DFT results

monoclinic ZrO$_2$ [P2$_1$/c, #14], Ni replacing Zr, charge -2, spin 1, about C1 symmetry, nucleus: Ni with 5 O at 1.98 to 2.27 Å, part of the defect and with the most spin
functional: HSE06
remark: transition-metal guests' couplings missed their lab check; much of the isotropic part may be the PAW potential's error; the orbital term is left out, and may be large
⁶¹Ni A-tensor principal value (smallest in magnitude): 65.5 MHz
intermediate-magnitude principal value of the ⁶¹Ni hyperfine tensor: 70.4 MHz
⁶¹Ni principal hyperfine coupling constant (largest in magnitude): 80.7 MHz
core spin-polarization part of the ⁶¹Ni Fermi contact interaction: 88.3 MHz